{"formula": "reaction Rh(acac)3* → Rh(CH3C(O)CHC(CH2)O)(acac)2* + H* on Rh(111) predosed with 3.2 C2H5 per nm²", "case": "1.57 nm² cell, acac: acetylacetonate", "xc": "harmonic transition-state theory on r2SCAN+rVV10//rev-vdW-DF2", "remark": "the same calculation in rev-vdW-DF2 missed its lab check on clean surfaces' barriers; any barrier to entering the layer is left out; the slab's lower magnetic state isn't used; may be too fast, as any rise to the separated fragments isn't counted", "log10 of the reaction probability per collision from the gas (300 °C, if the layer doesn't block it)": 0.0}
{"formula": "loss of one I atom from adsorbed CH3CH2I to the Mo(110) surface, leaving C2H5* and I*, at a C6H6 precoverage of 1.7 per nm²", "case": "in-plane cell area 1.75 nm²", "xc": "harmonic transition-state theory on optB88-vdW//rev-vdW-DF2", "remark": "the same calculation in rev-vdW-DF2 missed its lab check on clean surfaces' barriers; any barrier to entering the layer is left out; further bonds break past the saddle", "log10 of the reaction probability per collision from the gas (300 °C, if the layer doesn't block it)": 0.0}
{"formula": "WO2Cl2* → WOCl2* + O* on H-precovered, Si-terminated tetragonal WSi2(112) (7.2 H/nm²)", "case": "in-plane cell area 1.24 nm²", "xc": "harmonic transition-state theory on r2SCAN+rVV10//rev-vdW-DF2", "remark": "the same calculation in rev-vdW-DF2 missed its lab check on clean surfaces' barriers; may be too fast, as any rise to the separated fragments isn't counted", "log10 of the reaction probability per collision from the gas (300 °C, if the layer doesn't block it)": 0.0}
{"formula": "dissociation of adsorbed (CH3)2NNH2 to adsorbed N(CH3)2 and NH2 on the Ir(111) surface with CH2CHCH2 preadsorbed at a coverage of 2.9 nm⁻²", "case": "in-plane cell area 1.03 nm²", "xc": "harmonic transition-state theory on optB88-vdW//rev-vdW-DF2", "remark": "the same calculation in rev-vdW-DF2 missed its lab check on clean surfaces' barriers; the layer rearranges into a higher form than its reference, and a lower one may exist; any barrier to entering the layer is left out; may be too fast, as any rise to the separated fragments isn't counted", "log10 of the reaction probability per collision from the gas (300 °C, if the layer doesn't block it)": 0.0}